GdPtSi (space group I41md), (110) surface, 4.3 Å film by DFT (PBEsol) -> net moment 2.34 μB per atom
Ni₄Pd₃Co₂ (space group C2/m), (001) surface, 11.0-Å-thick slab by DFT (PBEsol) -> net moment 0.86 μB per atom
MoMnIrSi (space group F-43m) by vdW-DF (remark: doubtful) -> net moment 0.53 μB per atom
MnPbAgLiCl₆ (space group R3) by HSE06 hybrid DFT -> net moment 0.50 μB per atom
AlZn₄Ti₅ (space group P4/mmm) by HISS -> net moment 0.49 μB per atom
CrHf₂N₃ (space group I4/mmm) by r2SCAN+rVV10 -> net moment 0.48 μB per atom
Fe2Ga2S5 (space group P-3m1), sheet, 2 layers by DFT-LDA (remark: not the ground state) -> net moment 0.80 μB per atom
MnMg₂I₆ (space group P3̄1m), atomically thin sheet, 1-layer by LDA+U -> net moment 0.56 μB per atom
Co4Ni3 (space group Immm), (110) surface, 8.0 Å film by DFT (PBEsol) -> net moment 1.27 μB per atom
L12 Pd₃Mn (space group Pm3̄m), (111) surface, 8.9-Å-thick slab by r2SCAN meta-GGA -> net moment 1.26 μB per atom
inverse Heusler GaCoMn₂, (110) surface, 8.0-Å-thick slab by HSE06 hybrid DFT -> net moment 2.25 μB per atom
PtFe₂Ta (space group I4̄m2), (100) surface, 3.7-Å-thick slab by TASK -> net moment 1.20 μB per atom
Fe2CoNi (space group R3m), (11-20) surface, 6.2 Å film by r2SCAN meta-GGA -> net moment 2.13 μB per atom
PtPu₂ (space group Pnma) by DFT (PBEsol) -> net moment 3.86 μB per atom
AlCo₆Fe₅, slab model of the (001) surface, parent-cubic {110} orientation, with a thickness of about 12 Å by DFT (PBEsol) -> net moment 1.88 μB per atom
MnCuSrTe₃ (space group P2₁/m), (010) surface, 6.2-Å-thick slab by r2SCAN+rVV10 -> net moment 0.67 μB per atom
Fe₃VTa₂ (space group P6₃/mmc), (101̄0) surface, 12.6-Å-thick slab by r2SCAN meta-GGA (remark: doubtful) -> net moment 0.84 μB per atom
Ti3RhCo4Ir4 (space group P2/m) by HSE06 hybrid DFT (remark: doubtful: the cell isn't fully relaxed) -> net moment 0.70 μB per atom
Cu₂Fe₃Ni₃ (space group Cmmm) by WC -> net moment 1.27 μB per atom
orthorhombic copper germanate, atomically thin sheet, 2-layer stack by HSE12 (remark: not the ground state) -> net moment 0.20 μB per atom
Ni₃Co₂ (space group I4/mmm), (110) surface, 3.4-Å-thick slab by HSEsol (remark: doubtful: the run may have ended in a false, metastable or unconverged electronic or spin state) -> net moment 1.27 μB per atom
In₂NiCo₅ (space group I4/mmm) by r2SCAN meta-GGA -> net moment 0.98 μB per atom
TiAu2Al, (110) film, about 9 Å thick, with Ga for the outermost Al by DFT (PBEsol) -> net moment 0.25 μB per atom
Ir₂V (space group I4₁/amd), (001) surface, 17.3-Å-thick slab by v2-sregTM -> net moment 0.12 μB per atom
Zr2VC (space group P63/mmc) by r2SCAN meta-GGA -> net moment 0.37 μB per atom
Hf2MnIr (space group P4/mmm), (110) surface, 4.5 Å film by DFT (PBEsol) -> net moment 0.48 μB per atom
FeAu4Zn3 (space group P4/mmm) by DFT (PBEsol) -> net moment 0.36 μB per atom
Mn₆MoTi₅, slab model of the (001) surface, ~12 Å thick ({110} of the parent cubic lattice), outermost Ti replaced by Zr by DFT (PBEsol) -> net moment 0.40 μB per atom
Cu₂In₂Co (space group Fmmm) by r2SCAN meta-GGA -> net moment 0.39 μB per atom
lacunar spinel V4GaSe8 (space group F-43m), (001) surface, 15.1 Å film by DFT (PBEsol) -> net moment 0.37 μB per atom
VMnCsCl₆ (space group P312), (112̄0) surface, 6.3-Å-thick slab by DFT (PBEsol) -> net moment 0.78 μB per atom
B20 manganese monosilicide by HSE06 hybrid DFT -> net moment 1.09 μB per atom [experiment: saturation moment per atom = 0.2 μB (magnetization measurement)]